DFT results

Q: What does r2SCAN+rVV10 give for La6Ge2SiTe3 (No. 12)?
A: The states at the Fermi level is 0.092 per eV per atom.